Calculated properties

Within PBE0-D3(BJ), gaseous TaH(OMe)4 is found to have a dipole moment of 1.57 D, a HOMO energy of -7.36 eV, a calculated HOMO-LUMO gap of 7.04 eV, a zero-point energy of 459.1 kJ/mol, a standard entropy at 298 K of 518 J/(mol K) and a harmonic wavenumber of the strongest infrared band of 1193 cm-1.

An N atom (bonded to N, and to Ta of the surface) of intact adsorbed N2O on clean, distorted cubic TaN(100) surface (adsorbed at an areal density of 0.65/nm²) was studied in RPBE ΔSCF on r²SCAN+rVV10 geometries (remark: its lab check passed, but had no case like this; the thin slab distorts; the surface is metastable, as it has a lower form; the slab is probably too thin, so it may be 0.4 eV off; at best metastable, as a reacted form is lower), where its core-level N 1s binding energy (from the Fermi level, calibrated to one measured line) equals 397.19 eV and its core-level N 1s binding-energy shift (relative to the substrate's own line) equals -1.26 eV.

A F-on-O substitution (FO) in rutile (TiO₂) (charge 0, spin 1/2, about Cs symmetry, nucleus: Ti with 6 O at 1.88 to 2.01 Å, 2.84 Å from the atom with the most spin) was studied in DD-PBE0 on HSE06 geometries (remark: hardly checked against measurements for such a metal; the orbital term is left out, and may be large), where its axial ⁴⁷Ti hyperfine coupling b (A∥ = a + 2b) equals -2.14 MHz.

The reaction RuO4 → RuO4* (between the inhibitors) at a full inhibitor layer of butanethiol (bound by BuSH → C4H9S* + ½ H2; 5.7 per nm²) on clean (0001) facet of Ru (slab cell with a surface area of 1.57 nm²) was studied in optB88-vdW//r²SCAN+rVV10 (remark: not checked against measurements; the adsorbed precursor is ionized, so this holds only at about one per cell; the inhibitors move aside, over an unknown barrier; the top may be a constrained point on the way into the layer), where its activation barrier (from the adsorbed state) equals 1.34 eV.

CO₂(ads) → CO(ads) + O(ads) on Si-terminated RhSi(011) (MnP type, axes b < a < c) was studied in rev-vdW-DF2 (remark: not checked against measurements), where its reaction energy (each species adsorbed separately) equals 0.40 eV.

H2O adsorbed on Ni-terminated δ-Ni2Si(100) (axes b < a < c) was studied in detailed balance with unit sticking on RPBE//rev-vdW-DF2 (remark: the same calculation in rev-vdW-DF2 missed its lab check on binding energies), where its log10 of the desorption rate constant in s⁻¹ (200 °C) equals 12.0, its log10 of the desorption rate constant in s⁻¹ (300 °C) equals 12.4 and its log10 of the desorption rate constant in s⁻¹ (400 °C) equals 12.7.

Within ωB97M-V/C-PCM//B3LYP-D4, the Si(OH)₃-OAs(OH)₂ + HF₂⁻ reaction in water (Si–O cleavage, cluster model of arsenic-doped oxide) (with 3 extra explicit water molecules and 1 M etchant, via an associative route) (remark: this method missed its lab check) is found to have a Gibbs energy of the reactant complex relative to the separated reactants (25 °C) of 15.6 kJ/mol, a Gibbs energy of the first transition state relative to the separated reactants (Si-F forms and H transfer, 25 °C) of 45.9 kJ/mol, a Gibbs energy of the first intermediate relative to the separated reactants (adduct, 25 °C) of 22.5 kJ/mol, a Gibbs energy of the second transition state relative to the separated reactants (H transfer, 25 °C) of 31.5 kJ/mol, a Gibbs energy of the second intermediate relative to the separated reactants (adduct, 25 °C) of 28.2 kJ/mol and a Gibbs energy of the third transition state relative to the separated reactants (Si-O breaks, 25 °C) of 25.2 kJ/mol.

the gas-phase dissociative electron attachment e⁻ + Ti(NH2)2(NMe2)2 → Ti(NH2)2(NMe2) + NMe2⁻ was studied in r²SCAN-D4//ωB97X-D3(BJ) (remark: not checked against measurements), where its thermochemical threshold energy at 0 K equals 2.80 eV.

Within HSE06 on r²SCAN geometries, SiGe (F-43m) with Pb on 6.25% of the Ge sites (1.5×10²¹ cm⁻³) (ordered alloy, periodic array of neutral dopants, at the undoped r2SCAN lattice, no spin-orbit coupling) (remark: this method missed its lab check; other states lie between the host-like edges) is found to have a calculated change in the band gap on doping (between the host-like band edges) of -0.095 eV.

an adlayer of OH on Co/Si-terminated CoSi(100) (1.17 nm² cell) was studied in rev-vdW-DF2 (remark: not checked against measurements; the surface itself rearranges; at best metastable in rev-vdW-DF2; lies above a mixture of thinner and denser layers in rev-vdW-DF2), where its mean formation energy per adsorbate (10.2 per nm², against H2O(g) and H2(g)) equals -0.59 eV.

Within r²SCAN+rVV10, HBr adsorbed on the clean m-HfO₂(1̄11) surface (intact molecule, surface coverage 0.76 nm^-2) (remark: at best metastable, as a reacted form is lower in r2SCAN+rVV10) is found to have a shortest bond from adsorbate Br to surface Hf of 3.05 Å and a largest change in Br-H bond length on adsorption of 0.007 Å.

Within HSE06 on r²SCAN geometries, Sc_In at the (111) CTB in InAs [F4̄3m] (rotation twin, q = 0) (remark: not checked against measurements) is found to have a segregation energy (on the site nearest the fault plane, negative if bound) of -0.037 eV.

Within DFT-r2SCAN, the interstitial-substitutional C-O pair, with O replacing Ir and displaced from the ideal lattice site, in Ir [Fm3̄m] (108-atom host supercell, solutes separated by 1.25 Å, 3 host atoms adjacent to both, 3 iridium atoms around C and 12 around O) is found to have a change in the relaxation volume on pairing of -4.4 Å³, a largest displacement of a host atom of 0.06 Å, a Bader charge of C of 0.54 e, a shortest C-Ir distance of 2.00 Å, a Bader charge of O of -1.16 e and a shortest O-Ir distance of 2.57 Å.

Within B2GP-PLYP-D3(BJ)//ωB97X-D3(BJ), the dissociation of an isolated MoClI molecule into MoI and Cl⁻ upon capture of a free electron (remark: not checked against measurements) is found to have a thermochemical threshold energy at 0 K of 0.35 eV.

the initial complex formed between SiH₃N(CH₃)₂ and HCl in the gas phase before protolytic cleavage to SiH₂ClN(CH₃)₂ and H₂ (singlet spin state) was studied in ωB97X-D3(BJ), where its entropy at 298 K and 1 bar relative to the separated reactants equals -130.8 J/(mol K), its N-H distance (additional bond between the two reactants) equals 1.64 Å, its N-H Mayer bond order (additional bond between the two reactants) equals 0.13 and its total Hirshfeld charge on the first reactant's atoms equals 0.16 e.

a single water molecule incorporated molecularly or as two hydroxyl groups in amorphous indium gallium zinc oxide (In:Ga:Zn = 3:2:1) (at a site beside a void where it rests at charge 0 as two hydroxyls, with O bonded to Ga at 1.92 Å, In at 2.19 Å, In at 2.40 Å, and O bonded to In at 2.07 Å, In at 2.13 Å, Fermi level at the conduction band minimum, against water vapour) was studied in HSE06 (relaxed in HSE06) (remark: a learned potential made the glass; not checked against measurements, and a related check on crystals missed; without dispersion; one site in one model), where its formation energy (charge 0) equals -1.17 eV.

A Si-on-Os antisite (SiOs) in OsSi [Pm3̄m] was studied in PBEsol + dilute-defect thermodynamics (remark: not checked against measurements), where its effective formation energy at low temperature (stoichiometric crystal) equals 2.83 eV.

polar orthorhombic ZrO₂ (space group 29) with cation-site Ni at 3.12% and compensating O vacancies on 1.56% of the O sublattice (zero external stress, one special quasi-random Zr₃₁NiO₆₃ cell, domain-wall-free switching with interchange of the spacer and polar layers) was studied in r²SCAN+rVV10, where its mean travel of the anions relative to the cations equals 0.541 Å and its effective charge of an anion over its travel equals -1.97 e.

Within r²SCAN + spin-orbit coupling, Mo₅Ge₃ [I4/mcm] (at the r2SCAN equilibrium geometry) is found to have a ballistic conductance per area (across the (001) plane) of 0.492 ×10¹⁵ S/m², a ballistic conductance per area (across the (100) plane) of 0.421 ×10¹⁵ S/m², a ballistic conductance per area (across the (110) plane) of 0.393 ×10¹⁵ S/m², a ballistic conductance per area (across the (101) plane) of 0.471 ×10¹⁵ S/m² and a ballistic conductance per area (across the (111) plane) of 0.460 ×10¹⁵ S/m².

Within DFT-r2SCAN, an O atom (bonded to 1 In and 3 Zn; to 1 In and 2 Zn without the defect; 3.10 Å from the defect) at an O vacancy (charge 0; the missing O was bonded to 2 In and 2 Zn; nearest metals Zn at 1.7 Å, In at 1.8 Å, In at 2.0 Å, Zn at 2.4 Å and Zn at 3.1 Å) in a-In–Ga–Zn–O with cation ratio In:Ga:Zn = 5:1:6 (remark: such values missed their lab check; a learned potential made the glass) is found to have a quadrupole coupling C_Q of ¹⁷O of 3.96 MHz and a field-gradient asymmetry η of 0.64.

Within HSE06 on r²SCAN+rVV10 geometries, polar orthorhombic HfO₂ (space group 29) with cation-site Co at 3.12% and compensating O vacancies on 1.56% of the O sublattice (zero external stress, one special quasi-random Hf₃₁CoO₆₃ cell, domain-wall-free switching with interchange of the spacer and polar layers) (remark: not checked against measurements; may be too low, as this method's own top may lie elsewhere; another path to the same state is lower) is found to have a switching barrier of 59.7 meV per formula unit.

Within PBEsol ΔSCF on r²SCAN+rVV10 geometries, an O atom (in C3CoNO4; bonded to C; one of 3 alike) of reacted Co(CO)3(NO) (inserted into a surface Si-Si bond) on silicon (100) surface in the 2×1 reconstruction with one hydrogen atom bonded to each dimer atom (adsorbed at an areal density of 0.85/nm²) (remark: not checked against measurements; other products may be lower; less sure, as electrons probably drifted into a level that the hole pulls down) is found to have a core-level O 1s binding-energy shift (relative to O bonded to C in gaseous Co(CO)3(NO)) of -2.13 eV.

Within DD-PBE0 on HSE06 geometries, a C-on-O substitution adjacent to a Ga-on-Si substitution (CO–GaSi) in α-quartz SiO₂ [P3₂21] (charge 0, spin 1/2, about C1 symmetry, nucleus: O with 2 Si at 1.60 to 1.61 Å, 2.86 Å from the atom with the most spin) is found to have an isotropic ¹⁷O hyperfine coupling a of -10.1 MHz, an axial ¹⁷O hyperfine coupling b (A∥ = a + 2b) of -2.01 MHz, a quadrupole coupling eQVzz/h of ¹⁷O of -5.54 MHz and a net spin on the atom (in its Voronoi cell) of 0.014 electrons.

Within r²SCAN+rVV10, a parallel vdW bilayer with the lower MoS₂ layer on AbA sites and the upper WS₂ layer on CaC sites (stacking written from the bottom layer up, anion sites capitalized, lattice mismatch fully accommodated by strain, field-effect doping with two symmetric gates, 300 K electronic temperature, no relaxation upon doping) (remark: not checked against measurements) is found to have a share of the carriers on layer 1 from the bottom with 3×10¹³ holes per cm² of 0.45, a share of the carriers on layer 2 from the bottom with 3×10¹³ holes per cm² of 0.55, a share of the carriers on layer 1 from the bottom with 1×10¹³ holes per cm² of 0.44, a share of the carriers on layer 2 from the bottom with 1×10¹³ holes per cm² of 0.56, a share of the carriers on layer 1 from the bottom with 0.3×10¹³ holes per cm² of 0.43 and a share of the carriers on layer 2 from the bottom with 0.3×10¹³ holes per cm² of 0.57.